Br1 Cl1 Co1 (Pna21, #33) | r²SCAN+U | magnetic moment per atom 0.00 Bohr magnetons per atom
Mo1 S1 Se1 (P-3m1, #164) | r²SCAN+D4 | ρ 5.83 g/cm3 | formation energy with respect to competing phases 12 meV per atom